## bare TiN(100) versus amorphous SiO2 with 4.1 OH per nm², initial uptake of (1-ethyl-1,4-cyclohexadiene)(ethylbenzene)ruthenium after the inhibitor acetic acid (100 Pa; a layer with a one-molecule gap in each cell wherever it stays), precursor at 10 Pa
transition-state theory on rev-vdW-DF2//r²SCAN+rVV10 (no better than guessing on published processes) results
remark: this method missed its lab check on sticking probabilities; first steps on ideal surfaces, not a film's selectivity; one patch of a glass that a learned potential made; the limits are for a further step that takes 1 s or no time; the reference surface relaxed to a lower form; the slab has a lower form; this approach missed its lab check on selectivity; uptake on SiO2 is rough; uptake on TiN(100) is rough
lower bound on log₁₀(r_TiN(100)/r_SiO2) at 150 °C: -17.6
upper bound of the log10 uptake-rate ratio of TiN(100) to SiO2 at 150 °C: -11.4